## In8SbP7 (space group #156), bands: hse06, direction: slowest, kelvin: 300, field: 100, length: 50
ensemble Monte Carlo (on r²SCAN's valleys corrected by HSE06) results
mean velocity of electrons over their first 50 nm at 100 kV/cm, in the slowest direction: 4.73 10⁷ cm/s
electron mobility along the field by Monte Carlo, in the slowest direction: 5400 cm²/(V s)